Crystal  Space group  System  Functional  Net moment [μB per atom]
CrVSe4  Imma  2 GPa  PBE  0.35
Sc2Mn2O7  Fd-3m  -  PBE+U  0.55